| crystal | case | functional | remark | total binding energy with respect to 2 isolated F atoms (positive = stable), with the charge state held at 0 [eV] | E_bind (positive = bound) referenced to 2 F atoms in vacuum, EF = EV of Si0.75Ge0.25 [eV] | energy released on binding 2 free F atoms, EF at mid-gap of Si0.75Ge0.25 [eV] | Eb relative to 2 isolated F atoms (Eb > 0 if bound), EF at the conduction band minimum of Si0.75Ge0.25 [eV] |
|---|---|---|---|---|---|---|---|
| O vacancy with added 2 F near the interface of SiO2 on Si0.75Ge0.25(001) strained to Si | 1.8 Å into the amorphous SiO2 from interface 1 | DFT-r2SCAN | one site in one model; its depth differs with its charge; not checked against measurements | 10.83 | 10.83 | 10.83 | 10.83 |